SrPtZn₂ (R3m) by r²SCAN -> density 7.635 g/cm³, mean distance to the nearest neighbour 2.687 Å, lattice constant a 4.401 Å, lattice constant c 16.09 Å, mean distance from the Pt site to its 6 nearest neighbours 2.597 Å
AcSBr (P4/nmm), +1.2% [001] uniaxial strain by r²SCAN -> lattice constant a 5.115 Å, lattice constant c 7.427 Å, density 5.795 g/cm³, mean distance to the nearest neighbour 3.106 Å, shortest distance from S to its first shell of neighbours 2.972 Å, longest distance from S to its first shell of neighbours 2.972 Å